Simulation summary

formula & space group & case & theory & average nearest-neighbor distance [Å] & slab thickness d between the centres of the outermost atoms [Å] & shortest interatomic distance d$_{min}$ [Å] \\
\hline
HfZr2MoC4 & C2/m & (010) surface, 4.8 Å film & PBEsol & 2.144 & 3.328 & 2.010 \\